rhombohedral Sr4BiO6 (No. 167); r²SCAN (remark: the magnetic order is undecided); largest atomic moment 0.13 μB; magnetisation 0.06 T
cubic Gd7LuV8F48 (No. 225); r2SCAN+U (remark: the magnetic order is undecided); largest atomic moment 6.84 μB; magnetisation 0.34 T; lead of parallel spins over the best other order -2 meV per magnetic atom
triclinic Ag18Bi5WSe18 (No. 1); r²SCAN; largest atomic moment 1.60 μB; magnetisation 0.00 T; lead of parallel spins over the best other order -21 meV per magnetic atom
monoclinic Ca6Al2O (No. 12); r²SCAN (remark: the magnetic order is undecided); largest atomic moment 0.03 μB; magnetisation 0.05 T; size of the spin polarisation at Fermi level 2 %
Sc7V9O24 (P1); r2SCAN+U (remark: the magnetic order is undecided); largest atomic moment 1.57 μB; magnetisation 0.47 T; lead of parallel spins over the best other order 0.0 meV per magnetic atom
tetragonal CeCu2Sn2 (No. 129); r²SCAN; largest atomic moment 1.03 μB; magnetisation 0.00 T; size of the spin polarisation at Fermi level 0.00 %; lead of parallel spins over the best other order -5 meV per magnetic atom
monoclinic K3B5PO11(OH)2 (No. 13); r²SCAN (remark: the magnetic order is undecided); largest atomic moment 0.24 μB; magnetisation 0.04 T; size of the spin polarisation at Fermi level 100 %; lead of parallel spins over the best other order 0.0 meV per magnetic atom
tetragonal GdPaAs2 (No. 123); r²SCAN; largest atomic moment 7.05 μB; magnetisation 0.00 T; size of the spin polarisation at Fermi level 0.00 %; lead of parallel spins over the best other order -21 meV per magnetic atom
rhombohedral Pr2N (No. 166); r2SCAN+rVV10 (remark: 4f moments left out); largest atomic moment 0.07 μB; magnetisation 0.11 T; size of the spin polarisation at Fermi level 12 %
tetragonal ZnMnSnO4 (No. 91); r2SCAN+U; largest atomic moment 4.08 μB; magnetisation 0.00 T; lead of parallel spins over the best other order -15 meV per magnetic atom
orthorhombic Sc15OsMo8O48 (No. 42); r²SCAN (remark: the magnetic order is undecided); largest atomic moment 0.54 μB; magnetisation 0.01 T; lead of parallel spins over the best other order 0.0 meV per magnetic atom
tetragonal FeTe (No. 119); r2SCAN+rVV10 (remark: the magnetic order is undecided); largest atomic moment 3.24 μB; magnetisation 0.00 T [expt.: FeTe (P4/nmm): ordered moment = 2 μB (for Fe)]
rhombohedral TaAl15Sb12As4 (No. 160); r2SCAN+rVV10; largest atomic moment 1.00 μB; magnetisation 0.00 T; lead of parallel spins over the best other order -1 meV per magnetic atom
triclinic Li5Mn9TiO20 (No. 2); r2SCAN+U (remark: the magnetic order is undecided); largest atomic moment 3.35 μB; magnetisation 0.20 T; lead of parallel spins over the best other order -12 meV per magnetic atom
rhombohedral LaNiO3; GGA-PBEsol (remark: the magnetic order is undecided); largest atomic moment 0.12 μB; magnetisation 0.03 T; size of the spin polarisation at Fermi level 21 %; lead of parallel spins over the best other order 1 meV per magnetic atom
monoclinic Gd7BiNb8O32 (No. 5); r²SCAN (remark: the magnetic order is undecided); largest atomic moment 6.88 μB; magnetisation 0.13 T; lead of parallel spins over the best other order -1 meV per magnetic atom
orthorhombic MnFeAl (No. 47); r²SCAN; largest atomic moment 3.42 μB; magnetisation 1.65 T; size of the spin polarisation at Fermi level 29 %; lead of parallel spins over the best other order 7 meV per magnetic atom
cubic SrVO3; r²SCAN; largest atomic moment 0.82 μB; magnetisation 0.21 T; size of the spin polarisation at Fermi level 99 %; lead of parallel spins over the best other order 4 meV per magnetic atom
Y2AgAl3 (Cm); r²SCAN; largest atomic moment 0.11 μB; magnetisation 0.05 T; size of the spin polarisation at Fermi level 25 %; lead of parallel spins over the best other order 7 meV per magnetic atom
Ta63WN64 (Fmmm); r²SCAN (remark: the magnetic order is undecided); largest atomic moment 0.47 μB; magnetisation 0.01 T; size of the spin polarisation at Fermi level 7 %
Ti7P4 (C2/m); r²SCAN (remark: the magnetic order is undecided); largest atomic moment 0.12 μB; magnetisation 0.03 T; size of the spin polarisation at Fermi level 9 %; lead of parallel spins over the best other order 1 meV per magnetic atom
RaRuO3 (Pm-3m); r²SCAN; largest atomic moment 1.31 μB; magnetisation 0.40 T; size of the spin polarisation at Fermi level 52 %; lead of parallel spins over the best other order 22 meV per magnetic atom
tetragonal Fe4Al3Si (No. 123); r²SCAN; largest atomic moment 2.56 μB; magnetisation 0.00 T; size of the spin polarisation at Fermi level 0.00 %; lead of parallel spins over the best other order -28 meV per magnetic atom
orthorhombic SnIrO4 (No. 65); r²SCAN; largest atomic moment 0.42 μB; magnetisation 0.00 T; size of the spin polarisation at Fermi level 0.00 %; lead of parallel spins over the best other order -6 meV per magnetic atom
cubic Ti3V3C (No. 227); r²SCAN; largest atomic moment 0.85 μB; magnetisation 0.08 T; size of the spin polarisation at Fermi level 11 %; lead of parallel spins over the best other order 23 meV per magnetic atom
monoclinic Mg31NbC48 (No. 8); r²SCAN; largest atomic moment 0.36 μB; magnetisation 0.00 T; lead of parallel spins over the best other order -3 meV per magnetic atom
TcZn8Si7Sb16 (I-4); GGA-PBEsol; largest atomic moment 0.35 μB; magnetisation 0.00 T; size of the spin polarisation at Fermi level 0.00 %; lead of parallel spins over the best other order -13 meV per magnetic atom
ScRh3B (Pm-3m); r²SCAN; largest atomic moment 0.13 μB; magnetisation 0.06 T; size of the spin polarisation at Fermi level 8 %
tetragonal Fe3Pt2 (No. 139); r²SCAN; largest atomic moment 3.32 μB; magnetisation 1.74 T; size of the spin polarisation at Fermi level 53 %; lead of parallel spins over the best other order 43 meV per magnetic atom
orthorhombic MnV2O5 (No. 63); r2SCAN+rVV10; largest atomic moment 3.96 μB; magnetisation 0.00 T; lead of parallel spins over the best other order -16 meV per magnetic atom
LiNi2Cu3 (Pmma); r2SCAN+rVV10 (remark: the magnetic order is undecided); largest atomic moment 0.70 μB; magnetisation 0.00 T; size of the spin polarisation at Fermi level 0.00 %; lead of parallel spins over the best other order -1 meV per magnetic atom
tetragonal MnFeCo2 (No. 123); r²SCAN; largest atomic moment 3.12 μB; magnetisation 2.30 T; size of the spin polarisation at Fermi level 46 %; lead of parallel spins over the best other order 191 meV per magnetic atom